Simulation summary

crystal, system, theory, remark, result
gas-phase dissociative electron attachment e⁻ + SiMe(NMe2)3 → Si(NMe2)3⁻ + CH3, -, r2SCAN-D4//ωB97X-D3(BJ), not checked against measurements, thermochemical onset at 0 K 2.69 eV
Si32C16O48H32 model of organosilicate glass (SiCOH) in which one bridge in four is CH2, "reaction Si-C + NH3 → Si-NH2 + H-C of one molecule with one Si-C bond, scissile bond of 1.86 Å chosen to give a low-energy transition structure, attacked Si center bearing 2 O and 2 C, departing C bearing 2 H and 2 Si, angled 105°, 106° and 126° from that bond", r2SCAN+rVV10, "barely checked against measurements; the glass is a bond-switching model; probably about 0.2 eV too low, to judge by coupled cluster on molecules", energy of the activated complex relative to the free gas and the bare glass 1.63 eV; reaction barrier measured from the molecule's most stable state beside the bond 2.00 eV
"a-SiCN:H (39 at.% H, Si36N22C28H54)", "reaction Si-H + HCl → Si-Cl + H2 of one molecule with one Si-H bond, for cleavage of one typical Si–H bond of length 1.5 Å, Si center bound to 1 H, 1 N and 2 C, departing H bound to 1 Si", r2SCAN on r2SCAN+rVV10 geometries, the same calculation in r2SCAN+rVV10 missed its lab check on reaction energies; the glass is a bond-switching model, E(reacted glass) + E(gas-phase by-product) − E(pristine glass) − E(gas-phase reactant) -0.91 eV
amorphous Al2O3 on amorphous InGa3Zn2O8, O atom (bonded to 2 Al at 1.70 to 1.81 Å with an angle of 156°; 4.7 Å from the defect's centre; 3.7 Å into the amorphous Al2O3 from the interface) at an O vacancy (charge 0; 5.2 Å into the amorphous Al2O3 from the interface) in a stack, HSE06 ΔSCF, atoms' shifts narrowly missed their lab check; one small model of the interface, defect-induced shift in the O 1s binding energy of the same atom -0.02 eV